DFT results

Sr₂IrTaO₆ [No. 12]; DFT (r2SCAN); electronic dielectric constant: 5.72; lattice contribution to the static dielectric constant: 13.6; refractive index: 2.39; birefringence: 0.015; normal-incidence reflectivity from ε∞: 0.168; clamped-ion polarisability: 18.4 Å³ per formula unit
Sr6(BP4O16)(PO4) [I-4c2]; DFT (r2SCAN); vibrational free energy at 50 K: 86 meV/atom; vibrational free energy at 100 K: 84 meV/atom; vibrational free energy at 200 K: 74 meV/atom; vibrational free energy at 298 K: 57 meV/atom; vibrational free energy at 600 K: -27 meV/atom; vibrational free energy at 1000 K: -190 meV/atom
Ba₃Cu₂O₅ [No. 71]; DFT (r2SCAN); Ba RMS displacement per axis at 298 K: 0.080 Å; Cu RMS displacement per axis at 298 K: 0.076 Å; O RMS displacement per axis at 298 K: 0.094 Å
Al₉CrO₁₂(BO₃)₂ [No. 1]; r2SCAN+U and HSE06 (remark: signs depend on the cell's orientation); piezoelectric charge constant (d21): 0.0 pC/N; piezoelectric charge constant (d22): -0.9 pC/N; piezoelectric charge constant (d23): 0.9 pC/N; piezoelectric charge constant (d24): -0.1 pC/N; piezoelectric charge constant (d25): -0.1 pC/N; piezoelectric charge constant (d26): 0.0 pC/N
Y2Be2GeO7 [P-421m]; DFT (r2SCAN); frequency of the strongest Raman-active phonon: 855 cm⁻¹; percentage contribution of the strongest mode to the total integrated Raman intensity: 31; Raman scattering efficiency of the most intense mode: 53 ×10⁻⁹ per cm per sr; Raman scattering efficiency dS/dΩ summed over all modes: 170 ×10⁻⁹ per cm per sr; directionally averaged high-frequency permittivity: 3.53
SnP₂S₆ [No. 146]; r2SCAN+rVV10 and r2SCAN; electron Fröhlich coupling constant: 0.859; electron-polaron binding energy Eb: 26 meV; e⁻ polaron eff. mass: 0.53 m_0; hole polaron coupling constant (Froehlich alpha): 1.42; E_bind of the hole polaron: 42 meV; m_pol (holes): 1.6 m_0
ordered GaAs₀.₈₇₅P₀.₁₂₅ [No. 216]; DFT (r2SCAN); dν/dP of the highest-wavenumber mode: 6.5 cm-1/GPa; mode Grüneisen parameter of the highest-frequency phonon: 1.43; minimum mode Grüneisen parameter for frequencies at or above 50 cm-1: -1.0; bulk modulus B: 74 GPa
Bi₅CuS₈ [No. 5], at a temperature of 300 K; DFT (r2SCAN); frequency at which the normalised accumulated lattice thermal conductivity reaches 50%: 27 cm⁻¹; frequency at which the normalised accumulated lattice thermal conductivity reaches 90%: 92 cm⁻¹
Ba₂SrTe₃ [No. 164]; r2SCAN+rVV10; distance between the nearest strontium and tellurium atoms: 3.37 Å; distance between the nearest barium and tellurium atoms: 3.49 Å
HgCd₂Te₃ [No. 9]; r2SCAN with spin–orbit coupling (remark: The undoped crystal's own electrons and holes change the coefficient by 10 μV/K or more up to 10¹⁸ per cm³ at 600 K and up to 10¹⁹ at 900 K, and the second set's often at heavier doping and lower temperature too. Those values, of which some even have their sign reversed, hang on the gap, and on giving electrons and holes the same relaxation time. r2SCAN usually makes a gap too narrow. HSE06 gives these bands a gap of 0.72 eV); Seebeck coefficient along the maximum-conductivity direction at zero doping and T = 300 K: -506 uV/K; Seebeck coefficient along the maximum-conductivity direction at zero doping and T = 600 K: -247 uV/K; Seebeck coefficient along the maximum-conductivity direction at zero doping and T = 900 K: -165 uV/K; Seebeck coefficient α without doping (second most conductive axis, T = 300 K): -506 uV/K; Seebeck coefficient α without doping (second most conductive axis, T = 600 K): -246 uV/K; Seebeck coefficient α without doping (second most conductive axis, T = 900 K): -163 uV/K
ZnO [P63mc]; DFT (r2SCAN) (remark: signs depend on the cell's orientation); piezoelectric constant e15: -0.50 C/m2; piezoelectric constant e31: -0.53 C/m2; piezoelectric constant e33: 1.06 C/m2
MgZn₂O₃ [No. 9]; DFT (r2SCAN) (remark: signs depend on the cell's orientation); piezoelectric charge constant (d31): 3.2 pC/N; piezoelectric charge constant (d32): 3.2 pC/N; piezoelectric charge constant (d33): -6.3 pC/N; piezoelectric charge constant (d35): 0.1 pC/N